First-principles data

Crystal	Symmetry	Theory	Unsigned energy difference vs. the PbFCl-type structure (RPA) [meV per atom]
MgPtBi	F$\bar{4}$3m	derived from the RPA on a second structure type (on r2SCAN's orbitals)	92